Computed values

| Compound | Symmetry | System | Functional | Remark | Result |
|---|---|---|---|---|---|
| CuAl2 | I4/mcm | free-standing 0.99 nm thick (110) film, 9 atomic layers, both faces Al-terminated and cut 1.35 Å above the next Al layer, with 4.9 N atoms/nm² adsorbed in an ordered layer on the top face | RPBE on rescaled r2SCAN geometries | not checked against measurements | E_ads per N atom (vs. ½ N2, negative = exothermic, ZPE excluded) -0.53 eV |
| substitutional Cu on the Al site at the Σ3 (112)[1-10] symmetric tilt grain boundary of CsCl-type RhAl | - | lowest-energy site, one solute atom per 0.87 nm² | DFT-r2SCAN | - | smallest Cu-Al spacing around the Cu solute 2.45 Å; smallest Cu-Rh spacing around the Cu solute 2.60 Å; QTAIM charge of the Cu solute -0.08 e; copper solute atomic volume from Voronoi analysis 13.8 Å3 |
| ZrBe2 | P6/mmm | r2SCAN structure | LAK + Boltzmann transport with a constant relaxation time | the same calculation in r2SCAN missed its lab check on Hall coefficients for a constant mean free path; the lattice has imaginary phonons at 295 K in one or more functionals | weak-field ordinary Hall coefficient at 295 K with the magnetic field along the a axis 0.716 ×10⁻¹⁰ m³/C; low-field ordinary Hall coefficient RH at 295 K for B ∥ c 4.02 ×10⁻¹⁰ m³/C; directionally averaged low-field Hall coefficient R0 at T = 295 K 1.82 ×10⁻¹⁰ m³/C |
| elementary step Mo(cyclo[CCHCHCHCH])(CH2CHCH2)(CO)2(ads) → Mo(CH2CHCH2)(CO)2(ads) + cyclo[CCHCHCHCH](ads) on the Mo(110) surface | - | - | harmonic transition-state theory on rev-vdW-DF2 | this method missed its lab check on barriers | 200 °C forward rate constant, log10(k/s⁻¹) 8.5; 300 °C forward rate constant, log10(k/s⁻¹) 9.2; 400 °C forward rate constant, log10(k/s⁻¹) 9.8; log10 kb (s⁻¹ per site, unit coverages) at 300 °C 8.1 |
| interstitial B at the (112)[1-10] symmetric tilt grain boundary in C11b MoSi2 | - | 4.89 solute atoms per nm² | DFT-r2SCAN | - | smallest distance between an boron atom and any molybdenum atom 2.21 Å; smallest distance between an boron atom and any silicon atom 2.22 Å; normal expansion relative to the clean grain boundary 0.11 Å |
| the gas-phase dissociation Al2Cl6⁻ (rearranged) → AlCl3⁻ + AlCl3 | - | - | ωB97M-V//ωB97X-D3(BJ) | not checked against measurements | dissociation energy at 0 K 1.48 eV |
| gas-phase reaction W(NEt2)6 + NH3 → W(NH2)(NEt2)5 + HNEt2 | - | - | PBE0-D3(BJ) | not checked against measurements | reaction enthalpy change, ΔH_rxn (298 K) -22.3 kJ/mol; entropy change of the reaction at 298 K and 1 bar 66 J/(mol K) |
| Heusler LuPd2In | Fm-3m | r2SCAN structure | DFT-HSE06 | - | average Fermi velocity 9.36 ×10⁵ m/s |
| reaction Ti(N(CH3)2)2Cp(NH)* → Ti(HN(CH3)2)(N(CH3)2)CpN* on N/Ti-terminated TiN(100) | - | - | harmonic transition-state theory on rev-vdW-DF2 | this method missed its lab check on barriers; a much lower path may exist | 200 °C forward rate constant, log10(k/s⁻¹) -5.3; 300 °C forward rate constant, log10(k/s⁻¹) -1.6; 400 °C forward rate constant, log10(k/s⁻¹) 1.0; decadic logarithm of the backward rate coefficient in s⁻¹ at 300 °C 7.1 |
| thermal ALD of Ir on Ir(111) using Ir(Me-amd)(CO)2 and O2 | - | doses: 10 Pa for 2 s then 100 Pa for 10 s, with 5 s purges, Me-amd: N,N'-dimethylacetamidinate | a mean-field microkinetic model on optB88-vdW//rev-vdW-DF2 (worse than guessing on published processes) | this model missed its lab check; the model has no sink for the precursor's carbon, so any that stays limits growth; self-limited growth, with solid C favoured | net number of Ir atoms deposited per unit area per cycle at 200 °C 3.6 atoms/nm² |
| a-LaAlO3 | - | reaction La-O + NH3 → La-NH2 + H-O of one molecule with one La-O bond, averaged over 3 representative bonds | r2SCAN on r2SCAN+rVV10 geometries | the same calculation in r2SCAN+rVV10 missed its lab check on reaction energies; a learned potential made the glass; the search is unsure in glasses with a metal; at some sites the attacked bond doesn't fully break | net reaction energy E_rxn (reference: molecule in vacuum and empty glass matrix, negative values favorable) 1.71 eV |
| single NbOCl2 sheet adopting the NbOI2 crystal structure | - | at +4% strain along the metal-oxygen chain axis with the other axis held, relaxed from a polar start | DFT-r2SCAN | not checked against measurements | 2D stress along the metal-oxygen chain axis (positive if tensile) 2.98 N/m; 2D stress along the halogen-bridged axis (positive if tensile) 0.24 N/m |
| W (110), bare | - | reaction HfCp(NMe2)3 → Hf(C5H5)(NMe2)2* + NMe2* (HfCp(NMe2)3 = (cyclopentadienyl)tris(dimethylamido)hafnium) at a full inhibitor layer of ethanethiol (bound by EtSH → C2H5S* + ½ H2; 6.1 per nm²), less one molecule per cell,, supercell area 1.48 nm², p_gas = 10 Pa | transition-state theory on r2SCAN+rVV10 | not checked against measurements; from a constrained structure, not a true saddle; the inhibitors move aside, over an unknown barrier; with estimated vibrations | log10 of the prefactor of the reaction from the adsorbed state in s⁻¹ at 250 °C 8.2; log10 of the rate constant from the adsorbed state in s⁻¹ at 250 °C -23.5 |
| HfO2 | Pca21 | C on O's site next to a vacancy of O, in its lowest form at each charge | DFT-HSE06 | not checked against measurements | formation energy change ΔE_form at the VBM for defect charge -2 and a -1.5% hydrostatic change in cell volume 125 meV; formation energy change ΔE_form at the VBM for defect charge -2 and a +1.5% hydrostatic change in cell volume -119 meV; change in defect formation energy at -2% biaxial strain in the (001) plane for charge state -2, with the Fermi level at the VBM 205 meV; change in defect formation energy at +2% biaxial strain in the (001) plane for charge state -2, with the Fermi level at the VBM -271 meV; change in defect formation energy at -1% strain under uniaxial stress along [100], charge state -2, Fermi level at the VBM -6 meV; change in defect formation energy at +1% strain under uniaxial stress along [100], charge state -2, Fermi level at the VBM 0 meV |
| IGZO (InGaZnO4) | P2/m | Mn_Ga center, Ga and Zn ordered in rows, charge 0, spin 2, about Cs symmetry, nucleus: Ga with 5 O at 1.90 to 2.08 Å, 3.03 Å from the atom with the most spin | r2SCAN on HSE06 geometries | - | e²qQ/h for ⁶⁹Ga 9.68 MHz; integrated spin magnetization in the atom's Voronoi volume 0.005 electrons |
| amorphous multicomponent oxide with In, Ga and Zn cations in a mole ratio of 2:2:1 | - | Ga atom (bonded to 5 O at 1.87 to 2.09 Å), melt-quench model no. 3, without defects | HSE06 on r2SCAN geometries | such values missed their lab check; a learned potential made the glass | ⁷¹Ga quadrupolar coupling constant C_Q -20.8 MHz |